DFT (LDA) predicts that V_{Zn}⁰ (site 1 of 3) in Hg1 Te6 Zn5 (No. 146) (pure-element reservoirs, 24-atom supercell) (remark: doubtful: it includes the strain energy of another functional's geometry) has a defect formation energy of 2.37 eV.
DFT (LDA) gives Siᵢ⁰ in Ge2 N8 Si1 Zr3 (No. 44) (pure-element reservoirs, 28-atom supercell) (remark: doubtful: it includes the strain energy of another functional's geometry) a defect formation energy of -1.69 eV.
hybrid DFT (HSE06) gives Al1 Ca2 Cr1 F10 (No. 2) a calculated band gap of 5.46 eV.
DFT (LDA) predicts that Alᵢ⁰ in Al1 Ni6 Te2 (No. 8) (36-atom host supercell) (remark: doubtful: a label or description may not fit the structure that was computed) has a density of states within about 0.4 eV of the Fermi energy of 0.713 states/eV per atom.
SevenNet-l3i5 (machine-learned potential) gives Al3 Co1 Nb2 (No. 194) a bulk modulus of 159 GPa.
DFT-PBEsol gives Hf_{La} in Bi4 La3 Pt3 (No. 220) (16.7% Hf doping) a lattice parameter a of 10.03 angstrom, an average distance from the impurity site to the 12 nearest atoms of 3.262 angstrom and a relative change in volume per atom of -2.118 %.
hybrid DFT (HSE06) predicts that Pb7 S1 Se2 Te4 (No. 1) has a calculated largest gap near EF of 0.753 eV and a calculated energy gap between occupied and unoccupied states of 0.753 eV.
DFT (r2SCAN) predicts that Cr2 Hf1 N5 Zr2 (No. 12) has a net magnetization of 0.55 Bohr magnetons per atom.
hybrid DFT (HSE06) predicts that Ge2 Ni1 Si2 Ti3 (No. 6) has a density of states within about 0.4 eV of the Fermi energy of 0.422 states/eV per atom.
DFT-PBEsol predicts that Pb substituting for In in InF3 (R-3c) (under -1.5% of biaxial strain in the (0001) plane, 1 in 8) has a lattice parameter a of 5.265 angstrom, a unit cell dimension c of 14.91 angstrom, an average distance from the impurity site to the 6 nearest atoms of 2.223 angstrom and a relative change in volume per atom of 1.567 %.
hybrid DFT (HSE06) predicts that the (010) surface of BaMnF4 (Cmc21) (22.6 Å film) (remark: not the ground state) has an electron affinity χ of 1.31 eV.
PET-OMAD-S (machine-learned potential) gives Ba1 Rh4 Sn6 (No. 121) a lowest optical phonon frequency at Γ (imaginary shown as negative) of 62.51 cm⁻¹.
MS2 predicts that Fe12SiGe3 (Pm-3m) has a largest local magnetic moment (spin contribution) of 2.571 μB.
Experimentally, NdSF (P4/nmm) has a = 3.9 Å (PbFCl type, X-ray powder diffraction) and a density of 6.23 g/cm³ (tetragonal PbFCl type, X-ray density). DFT-PBEsol predicts that NdSF (P4/nmm) has a lattice parameter a of 3.891 angstrom, a unit cell dimension c of 6.799 angstrom, a ρ of 6.302 g cm⁻³, a mean NN distance of 2.609 angstrom and an average distance from Nd to its 4 nearest neighbors of 2.497 angstrom.
DFT (r2SCAN) gives ordered LiBaP₀.₅Sb₀.₅ (No. 187) an E_f of -1.10 eV atom⁻¹.
DFT (r2SCAN) gives Pt4In (Imma) a cell volume per atom of 16.3 Å³ per atom.